Simulation summary

HfZrBi (I4mm), (110) face, 10.6 Å film / HSEsol+SOC / density of states within about 0.2 eV of the Fermi energy 0.770 states/eV per atom